Simulation summary

1. ZrWTe8 [P422], (110) biaxial strain, ε = +2%: DFT-PBEsol εzz (z normal to the (110) plane) -0.858 %
2. beta-SrSi2, (110) biaxial strain, ε = +3%: DFT-PBE εzz (z normal to the (110) plane) -1.288 %
3. BaSrZr2O6 [P4/mmm], -2.4% biaxial strain in the (110) plane: DFT-PBE εzz (z normal to the (110) plane) 1.677 %
4. Sr2AlTaO6 [P4/mmm], +1.5% biaxial strain in the (110) plane: DFT-r2SCAN εzz (z normal to the (110) plane) -0.879 %
5. BaSrTi2O6 [P4mm], (110) biaxial strain, ε = -1%: DFT-PBEsol εzz (z normal to the (110) plane) 0.594 %
6. NaAuF4 [I4/mcm], +2% biaxial strain in the (110) plane: DFT-PBE εzz (z normal to the (110) plane) -1.014 %
7. VTaO4 [I-4m2], (110) biaxial strain, ε = -3%: DFT-PBEsol εzz (z normal to the (110) plane) 3.187 %
8. NbP [I41md], -1% biaxial strain in the (110) plane: DFT-PBEsol εzz (z normal to the (110) plane) 0.448 %
9. NbZrSi2O8 [I-4m2], (110) biaxial strain, ε = -1.5%: DFT-PBEsol εzz (z normal to the (110) plane) 1.980 %
10. CdZnS2 [P-4m2], (110) biaxial strain, ε = -1%: DFT-PBE εzz (z normal to the (110) plane) 1.292 %
11. ZrO2 [P4_2/nmc], (110) biaxial strain, ε = -3.6%: DFT-PBE εzz (z normal to the (110) plane) 1.471 %
12. Ba2ZrTiO6 [P4/mmm], -1.5% biaxial strain in the (110) plane: DFT-PBE εzz (z normal to the (110) plane) 0.986 %